{"compound": "L21 ScPd₂Al", "method": "r2SCAN meta-GGA", "mean atomic volume [A^3/atom]": 16}
{"compound": "Mg₂CdSe₃", "space_group": "Cmc2₁, #36", "method": "r2SCAN+rVV10", "mean atomic volume [A^3/atom]": 27}
{"compound": "ordered Cd₀.₈Zn₀.₂Te", "space_group": "R3m, #160", "method": "r2SCAN meta-GGA", "mean atomic volume [A^3/atom]": 34}
{"compound": "Ca₆HfO₈", "space_group": "Fm-3m, #225", "method": "r2SCAN meta-GGA", "mean atomic volume [A^3/atom]": 14}